Compound; Space group; Theory; Remark; Calculated Eg [eV]; measured
Na5Li3Fe2O10; P-1; r2SCAN+U; -; 0.92; -
KN(NH2); #12; HSE06 hybrid DFT; -; 2.86; -
Cs2CoCl5; #123; r2SCAN+U+rVV10; -; 0.81; -
Na2Mg(CO3)2; R-3; PBE0; -; 7.39; -
CsCd3ScTe5; #160; HSE06 hybrid DFT; -; 1.84; -
AlHF2; #46; HSE06 hybrid DFT; -; 6.74; -
Ba8Rh7; #221; r2SCAN meta-GGA; -; 0.00; -
Ho2Ir5B2; #166; DFT (PBE); 4f levels left out; 0.00; -
HgIr2S4; #227; HSE06 hybrid DFT; -; 1.87; -
GdYB4C4; #83; r2SCAN meta-GGA; -; 0.00; -
ScIrTe; F-43m; HSE06 hybrid DFT; -; 0.19; -
FeTiO3; Cc; r2SCAN+U+rVV10; -; 1.68; -
Mg2SnS4; #82; DD-RSH-CAM with spin-orbit coupling; -; 4.02; Mg2SnS4 (orthorhombic, Pnma): band gap 2.05 eV (approximate)
Y6CoI10; P-1; r2SCAN+U+rVV10; -; 0.34; -
CdAl2SeS3; P1; HSE06 hybrid DFT; -; 3.59; -
cubic K2SnCl6; Fm-3m; r2SCAN+rVV10; -; 2.86; -